Simulation summary

Crystal  Space group  Case  Method  Formation energy [eV]
SrAgAl6  P4/mmm  neutral Ag vacancy, 32-atom cell, from the pure elements  r2SCAN  1.25
Sn$_5$Ge$_3$Si$_4$  Pm  neutral point defect Si$_{Sn}$ (site 5 of 5), supercell size: 24 atoms, reference: pure elements  PBEsol  0.02